cubic SnV3N (space group No. 221) | PBEsol | ΔEf -0.63 eV/atom
monoclinic SnInBr3 (space group No. 12) | HSE06 | ΔEf -0.81 eV/atom
cubic Fe2LiSi (space group No. 225) | HSE06 (remark: doubtful) | ΔEf -0.02 eV/atom
MgScNi4 (space group F-43m) | PET-OMat-S (machine-learned potential) | ΔEf -0.42 eV/atom
monoclinic Cu2BeGeSeS3 (space group No. 8) | HSE06 | ΔEf -0.57 eV/atom
orthorhombic Ga2InP3 (space group No. 36) | LDA (remark: doubtful: it includes the strain energy of another functional's geometry) | ΔEf -0.33 eV/atom
orthorhombic Mo2WTaP4 (space group No. 38) | LDA | ΔEf -0.77 eV/atom
tetragonal Zn2Cu2Ca (space group No. 139) | PET-OMat-S (machine-learned potential) | ΔEf -0.17 eV/atom
orthorhombic Sn3Ir3Ru3In2Mg (space group No. 44) | r2SCAN | ΔEf -0.18 eV/atom
TiMo2SiC4 (space group P3m1) | SevenNet-0 (machine-learned potential) (remark: doubtful: it relaxed to a cell whose proportions differ from the given one's by over 8%) | ΔEf 0.05 eV/atom
orthorhombic Zn2SnBe2Te5 (space group No. 44) | HSE06 | ΔEf -0.40 eV/atom
tetragonal ordered HgSn0.5Si0.5As2 (space group No. 82) | PBEsol | ΔEf 0.00 eV/atom
PdB4 (space group R-3m) | PBEsol | ΔEf 0.06 eV/atom
monoclinic HgNa2Te2 (space group No. 11) | SG4 | ΔEf -0.43 eV/atom
rhombohedral ordered Ca0.5Sr0.5Se0.5Te0.5 (space group No. 160) | HSE06 | ΔEf -2.04 eV/atom
CaLaPdCu (space group Amm2) | SevenNet-0 (machine-learned potential) | ΔEf -0.50 eV/atom
trigonal Hf2TaS2Se4 (space group No. 156) | optB88-vdW (remark: doubtful: it includes the strain energy of another functional's geometry) | ΔEf -1.29 eV/atom
tetragonal SnZnAg2 (space group No. 119) | MACE-MPA-0 (machine-learned potential) | ΔEf 0.03 eV/atom
rhombohedral Cu3Ir4 (space group No. 146) | vdW-DF-cx (remark: doubtful: it includes the strain energy of another functional's geometry) | ΔEf 0.12 eV/atom
trigonal Y2CuS3 (space group No. 164) | r2SCAN | ΔEf -1.73 eV/atom
orthorhombic GaWHf (space group No. 74) | r2SCAN+SOC | ΔEf -0.27 eV/atom
hexagonal ordered Ta2Ga0.5In0.5C (space group No. 187) | r2SCAN | ΔEf -0.54 eV/atom
monoclinic Mg2Ge3O8 (space group No. 12) | r2SCAN+D3(BJ)-ATM (remark: doubtful: it includes the strain energy of another functional's geometry) | ΔEf -2.23 eV/atom
tetragonal InAg2Ta (space group No. 99) | MS1 | ΔEf 0.11 eV/atom
SrIn5Pd2 (space group Immm) | PBEsol | ΔEf -0.49 eV/atom
cubic Cu4AgLa (space group No. 216) | PBEsol | ΔEf -0.16 eV/atom
tetragonal Sc2AsO2 (space group No. 139) | LDA | ΔEf -2.87 eV/atom
rhombohedral ordered RhAsSe0.75S0.25 (space group No. 146) | PET-OMAD-S+D3(BJ) (machine-learned potential) | ΔEf -0.65 eV/atom
tetragonal SnRh2Cr (space group No. 139) | PBEsol | ΔEf -0.31 eV/atom
hexagonal YFI2 (space group No. 194) | PET-MAD-S 1.6+D3(BJ) (machine-learned potential) | ΔEf -2.77 eV/atom
monoclinic V3WSi3Ge (space group No. 6) | LDA (remark: doubtful: it includes the strain energy of another functional's geometry) | ΔEf -0.25 eV/atom
orthorhombic ordered YNi2GeSb0.5As0.5 (space group No. 38) | MS-B86bl | ΔEf -0.75 eV/atom